the gas-phase oxidative addition Pt(CH3)2(cod) + NH3 → PtH(CH3)2(NH2)(cod) (cod: 1,5-cyclooctadiene) was studied in transition-state theory with Eckart tunneling on ωB97M-V//ωB97X-D3(BJ) (remark: this method missed its lab check on rates; may be far slower at low pressure), where its log10 P_rxn (per collision, T = 100 °C, high-pressure limit) equals -32.3, its log10 P_rxn (per collision, T = 200 °C, high-pressure limit) equals -26.5, its log10 P_rxn (per collision, T = 300 °C, high-pressure limit) equals -22.6 and its log10 P_rxn (per collision, T = 400 °C, high-pressure limit) equals -19.9.
the gas-phase oxidative addition Ru(C2H5)Cp(CO) + CH3CH2I → Ru(C2H5)2CpI(CO) was studied in transition-state theory with Eckart tunneling on ωB97M-V//ωB97X-D3(BJ) (remark: this method missed its lab check on rates; may be far slower at low pressure; backside and radical paths weren't searched), where its log10 P_rxn (per collision, T = 100 °C, high-pressure limit) equals -21.3, its log10 P_rxn (per collision, T = 200 °C, high-pressure limit) equals -18.1, its log10 P_rxn (per collision, T = 300 °C, high-pressure limit) equals -16.0 and its log10 P_rxn (per collision, T = 400 °C, high-pressure limit) equals -14.5.
Within transition-state theory on optB88-vdW//r2SCAN+rVV10, the reaction Mo(CO)6 → Mo(CO)5* + CO* at a full inhibitor layer of thiophene (bound by thiophene → C4H4S*; 2.7 per nm²), less one molecule per cell, on clean W(110) (surface cell area 1.48 nm², p = 10 Pa) (remark: not checked against measurements; an upper limit; with estimated vibrations) is found to have a log10 of the reactive sticking probability at 250 °C of 0.0.
the gas-phase formation of GaH(CH3)2 and CH3SiH2SiH3 from Ga(CH3)3 and Si2H6 via ligand exchange was studied in transition-state theory with Eckart tunneling on ωB97M-V//ωB97X-D3(BJ) (remark: not checked against measurements), where its log10 P_rxn (per collision, T = 100 °C, high-pressure limit) equals -21.4, its log10 P_rxn (per collision, T = 200 °C, high-pressure limit) equals -18.0, its log10 P_rxn (per collision, T = 300 °C, high-pressure limit) equals -15.8 and its log10 P_rxn (per collision, T = 400 °C, high-pressure limit) equals -14.2.